Computed values

NdOs$_2$B$_2$ in Fddd, orthorhombic / the free ion's multiplets / theoretical free-ion effective moment per f ion at room temperature 3.7 μ_B